{"compound": "TlCa3I8", "space_group": "R-3m", "method": "r²SCAN+rVV10", "reflectance at 450 nm [%]": 13, "reflectance at 550 nm [%]": 11, "reflectance at 633 nm [%]": 11, "reflectance at 650 nm [%]": 12}
{"compound": "Ba2CoSi2O7", "space_group": "P-421m", "method": "r²SCAN+U", "Co quadrupolar coupling constant C_Q (absolute value) [MHz]": 73.7, "max. NQR freq. (Co) [MHz]": 15.8, "V_zz at the Si nucleus [×10²¹ V/m²]": 3.31, "Si-site field-gradient asymmetry parameter": 0.72}